monoclinic ordered Sn0.0625Si0.9375 (space group No. 8), neutral Sn_Si center (site 4 of 15), Sn-rich limit, 48-atom supercell by PET-OMat-S (machine-learned potential) => defect formation enthalpy ΔHf 0.56 eV
monoclinic Mo2Se5TeV (space group No. 8), two-dimensional (2D) nanosheet, 2-layer stack by HSE12s => largest local magnetic moment (spin contribution) 1.628 μ_B
tetragonal MgSe3Zn2 (space group No. 119), (100) surface plane, 6.1-Å-thick slab by hybrid DFT (HSE06) => calculated lowest direct band-gap energy E_dir 3.033 eV
orthorhombic Se8VW3 (space group No. 25), neutral v_W center (site 3 of 3), periodic cell with 24 atoms by N12-SX => largest local magnetic moment (spin contribution) 0.791 μ_B
trigonal Ge4Si3Sn5 (space group No. 156), Pb_Si center (next to 3 Ge and 1 Sn), 1-in-9 replacement by DFT (LDA) => substitutional energy -0.02 eV
Ca3SiO5 (space group P63mc), Cl substituting for O (site 3 of 3), 1 in 20 by r2SCAN+D3(BJ) (remark: doubtful: it includes the strain energy of another functional's geometry) => substitutional energy 5.12 eV
cryolite-type sodium hexafluoronickelate(III), Cl_F center (site 2 of 3), 1-in-24 replacement by BEEF-vdW (remark: doubtful: it includes the strain energy of another functional's geometry) => substitutional energy 2.15 eV
cubic Mg6NSi2 (space group No. 225), Co_Mg center, 1-in-48 replacement by DFT (r2SCAN) => substitutional energy 1.30 eV
rhombohedral La2O6VZn (space group No. 148), (11-20) surface plane, 11.1-Å-thick slab by PET-OMat-S (machine-learned potential) => γ_surf 0.80 J m-2
orthorhombic Mg3OSi (space group No. 74) by vdW-DF2 => formation energy from the elements -1.12 eV/atom
orthorhombic BNTi2 (space group No. 63), (100) surface plane, 4.7-Å-thick slab by DFT (LDA) => electronic density of states near the Fermi level (within about 0.2 eV) 0.737 states/eV per atom
SnCdSe2 (space group P4/mmm), (110) surface, 8.7 Å film by DFT (r2SCAN) => E_vac − EF 4.11 eV
FeCoNi3 (space group Cmcm) by MACE-MPA-0 (machine-learned potential) => polycrystalline shear modulus in the Voigt-Reuss-Hill approximation 100.9 GPa, E_VRH 259.6 GPa, ν (Hill average) 0.287, polycrystalline longitudinal sound velocity 6.245 km s⁻¹, speed of sound (shear waves, polycrystal) 3.415 km s⁻¹, ΘD (elastic) 507.2 K
rhombohedral Ti4V9 (space group No. 166), neutral v_Ti center (16-fold site), Ti-rich limit, 52-atom supercell by GAM (remark: doubtful: it includes the strain energy of another functional's geometry) => defect formation enthalpy ΔHf 6.20 eV
MgHg2Te3 (space group Cm) by evGW@r2SCAN => calculated largest energy gap near the Fermi level 1.077 eV, calculated HOMO-LUMO gap 1.077 eV
CaLa2ThN4 (space group I4/mmm), (100) surface, 12.8 Å film by hybrid DFT (HSE06) => calculated E_gap 1.67 eV
tetragonal Ba2BiPd4Sn3 (space group No. 115) by rev-vdW-DF2 => electronic density of states near the Fermi level (within about 0.4 eV) 0.523 states/eV per atom
tetragonal As2GeLa4 (space group No. 122), In_Ge center, 1-in-4 replacement by PET-MAD-S 1.6 (machine-learned potential) => substitutional energy 1.42 eV
monoclinic Al2As5GaIn2 (space group No. 5) by DFT (PBEsol) => harmonic mean of the directional hole effective masses 0.114 m₀, polycrystalline shear modulus in the Voigt-Reuss-Hill approximation 34.46 GPa, E_VRH 87.81 GPa, ν (Hill average) 0.274, empirically predicted hardness HV 5.204 GPa
rhombohedral S3SeTaTl3 (space group No. 160), neutral V_Tl center, 32-atom supercell, referenced to the pure elements by DFT (r2SCAN) => defect formation enthalpy ΔHf 2.08 eV
WIr5Al4 (space group P4/mmm), (101) surface, 11.4 Å film by DFT (PBEsol) => electronic density of states near the Fermi level (within about 0.2 eV) 0.389 states/eV per atom
pyrite-type plumbic oxide (space group No. 205), (001) surface plane, 8.1-Å-thick slab by DFT (LDA) => E_vac − E_VBM 7.69 eV
AsOF (space group Pna21), neutral F vacancy, 24-atom cell by GW (G0W0 from r2SCAN) => calculated HOMO-LUMO gap 3.714 eV
orthorhombic Au4NbTa2Zr3 (space group No. 38) by DFT (PBEsol) => atomic volume 18.5 A^3/atom